First-principles data

interstitial H near the GeO2/Ge(111) interface, distance to interface 1 = 1.2 Å, in a-GeO2, CN(O) = 1 at q = +1, CN(O) = 1 at q = -1 / HSE06 (remark: one site in one model; a metastable level; the H stays a proton, with its electrons on the stack's own atoms; this method missed its lab check) / E_t − E_v (0/-1), a-GeO2 3.77 eV / CTL (0/-1) depth below the a-GeO2 CBM 1.42 eV
gaseous AlMe2(StBu), name: (tert-butanethiolato)dimethylaluminium / binary-encounter-Bethe (BEB) theory on G0W0 levels//ωB97X-D3(BJ) (remark: not checked against measurements) / total electron impact ionisation cross-section at 10 eV 0.261 Å² / total electron impact ionisation cross-section at 12 eV 1.38 Å² / total electron impact ionisation cross-section at 15 eV 4.32 Å² / total electron impact ionisation cross-section at 20 eV 10.5 Å² / total electron impact ionisation cross-section at 30 eV 18.9 Å² / total electron impact ionisation cross-section at 50 eV 25.0 Å²
bare (110) surface of NiAl, ordered monolayer of the alcohol C12H26O (R-OH → RO* + ½ H2, R = dodecyl), 3.46 molecules per square nanometre, with 2 in the computational cell / rev-vdW-DF2 (remark: this kind of calculation missed its lab check; such changes were mostly too negative) / Φ_coated − Φ_uncoated -1.80 eV
diamond cubic Si in Fd-3m, S on Si's site next to Sb on Si's site, charge +1, C3v symmetry, atom: the defect's S, with 3 Si as neighbours / r2SCAN / maximum eigenvalue of the atom's 3×3 on-site Hessian block (all other atoms frozen) 11.0 eV/Å² / self-force constant along the middle principal axis with the rest of the lattice frozen 10.8 eV/Å² / smallest eigenvalue of the on-site force-constant matrix with all other atoms held fixed 3.25 eV/Å²
Si vacancy near the Si3N4/Si(001) interface, 9.3 Å from interface 1 into the Si, bonded to 4 Si atoms / HSE06 (remark: one site in one model) / integrated spin density in charge state +2 0.00 μ_B / d_min(Si–Si) across the vacancy, q = +2 3.14 Å
Si2Cl6 adsorbed on amorphous HfO2 with 6.7 F per nm², coverage 0.84 per nm², intact / r2SCAN+rVV10 (remark: one small patch, and a learned potential made the glass; the surface is metastable, as it has a lower form; at best metastable, as a reacted form is lower in r2SCAN+rVV10) / net Bader charge of the adsorbate 0.07 e / vacuum level shift upon adsorption -0.52 eV
short-circuited TiN(111)/wz-AlN(0001)/TiN(111) heterostructure with each electrode terminated by its Ti plane, 8 cation planes thick, rock-salt TiN strained to fit the film, abrupt single-domain model, with 1/3 N added for each outermost cation at its top interface, polarized toward the top interface / PBEsol on r2SCAN+rVV10 geometries (remark: not checked against measurements; includes any change in the interface's reconstruction) / ΔE(stoichiometric → N-rich interface), with N taken from N2 at 0 K, uncorrected -1.87 eV per N added
acac ligand transfer from adsorbed Mo(acac)2 to the Mo(111) surface leaving adsorbed Mo(acac), acac: acetylacetonate / RPBE//rev-vdW-DF2 (remark: this method puts whole depositions too far uphill) / reaction energy at infinite separation of the adsorbed species -0.19 eV
non-polar orthorhombic (Pbcn) Hf0.5Zr0.5O2 with Al on 6.25% of the cation sites and Cl on 3.12% of the anion sites, stress-free, one quasi-random Hf15Zr15Al2O62Cl2 cell / PBEsol (remark: not checked against measurements) / minimum pseudocubic lattice parameter 4.983 Å / intermediate pseudo-cubic cell parameter 5.163 Å / longest pseudocubic lattice constant 5.620 Å
3C-GaP, arsenic substitutional on gallium (AsGa), M_tot = 0 μ_B at q = +2, M_tot = 1 μ_B at q = +1 / HSE06 (remark: the same atoms are lower as another defect; such values missed their lab check) / relaxation energy in charge state +2, from the equilibrium geometry of charge state +1 0.24 eV / Huang–Rhys factor in charge state +2, starting from the geometry of charge state +1 7.5 / ħω_eff, charge state q = +2, along the +2/+1 configuration coordinate 30 meV / relaxation energy in charge state +1, from the equilibrium geometry of charge state +2 0.24 eV / Huang–Rhys factor in charge state +1, starting from the geometry of charge state +2 7.9 / ħω_eff, charge state q = +1, along the +2/+1 configuration coordinate 30 meV
(0001) surface of β-Si3N4 with NH2 and NH coverages of 6.0 and 6.0 nm⁻², N atom (in a molecule with no bond to the surface; bonded to 2 C and Sn; accepting an H bond from N; one of 4 alike) of intact adsorbed Sn(NMe2)4, coverage 0.67 × 10¹⁴ cm⁻² / HSE06 ΔSCF on r2SCAN+rVV10 geometries (remark: its lab check passed, but had no case like this) / E_B(N 1s) (adsorbate-free surface E_vac = 0, calibrated to one experimental line) 402.97 eV / binding energy offset of the nitrogen 1s photoemission peak from the substrate's own peak 2.54 eV
amorphous In-Ga oxide (In:Ga = 1:2), hydroxyl's O at interstitial H (charge -1; with two electrons trapped on metals) / HSE06 ΔSCF on r2SCAN geometries (remark: a learned potential made the glass; without the cell's charged background, about 0.2 eV higher per unit of positive charge; some sites may ionize in a larger cell; some sites aren't minima in HSE06; most sites include a lasting rearrangement of the glass; most sites are probably less stable than at charge +1) / site-averaged oxygen 1s core-electron binding energy shift (ΔCEBE) for the 11 sites bonded to 1 indium and 1 gallium atoms, relative to the oxygen mean in the defect-free film 0.84 eV / site-averaged oxygen 1s core-electron binding energy shift (ΔCEBE) for the 7 sites bonded to 1 indium and 2 gallium atoms, relative to the oxygen mean in the defect-free film 1.05 eV
bixbyite In2O3, arsenic substitutional on oxygen (AsO), q = +3, As relaxed off-site to a vacancy–interstitial-like geometry, no electron–phonon scattering, defect density 1e20 cm⁻³ / r2SCAN + T-matrix and Boltzmann transport (remark: this method missed its lab check on dopants that give free carriers; the defect's scattering is probably a little low) / lattice contribution to thermal conductivity at 300 K including boundary scattering with L_b = 20 nm 2.78 W/(m K) / lattice contribution to thermal conductivity at 300 K including boundary scattering with L_b = 100 nm 3.83 W/(m K) / lattice contribution to thermal conductivity at 300 K including boundary scattering with L_b = 1000 nm 5.75 W/(m K)
Al3 In1 P4 in P-43m, sulfur substitutional on phosphorus (SP), alloy with an ordered atomic arrangement / HSE06 + a hydrogenic model with r2SCAN's band mass (remark: the host's gap may be too narrow; this method missed its lab check) / trap level E_t − E_v (+1/0) 2.32 eV / trap depth E_c − E_t (+1/0) 0.08 eV
zinc-blende ZnS(110), with one H2S for each top Zn, a third of them split into SH and H, reaction S-H* + TiCl4 → S-TiCl3* + HCl (first ligand exchange), 1.22 nm² cell / ωB97M-V//r2SCAN+rVV10 (remark: r2SCAN+rVV10 missed its lab check on barriers; the reference surface relaxed to a lower form) / activation energy from the adsorbed state 0.87 eV / energy of the transition state above the separated reactants 0.17 eV / energy barrier of the reverse surface reaction, from adsorbed products 0.50 eV / ΔE‡_overall, largest rise from any state to a subsequent one, desorption step included 0.87 eV
HfO2/SiO2 on Si(001), Hf atom (bonded to 6 O at 2.02 to 2.31 Å; 2.2 Å from the defect's centre; 1.3 Å into the amorphous HfO2 from the SiO2/HfO2 interface nearest the channel's upper face) at an O vacancy (charge +2; 0.1 Å into the amorphous HfO2 from the SiO2/HfO2 interface nearest the channel's upper face) in a stack / HSE06 ΔSCF (remark: atoms' shifts narrowly missed their lab check; one small model of the interface; includes a wider rearrangement of the stack; atoms move off their sites; without the defect, a final state kept from drawing electrons into an empty level; a final state kept from drawing electrons into an empty level; the frozen core made Hf's shifts 21% too large in test molecules) / Hf 4f CLS vs. the same atom with the defect absent 0.41 eV